DFT results

Compound	System	Theory	Remark	IR band intensity per simulation cell (electric field along the surface normal) [km/mol]
alpha-cristobalite SiO2 (101) surface carrying 4.9 × 10¹⁴ single silanols/cm²	band of the O-H stretch of weakly hydrogen-bonded OH bonded to Si (one mode per cell) at the reacting site after the step O-H* + SiH2I2 → O-SiH2I* + HI, simulation cell of 1.6 nm²	r2SCAN+rVV10	not checked against measurements; the product may have lower forms	130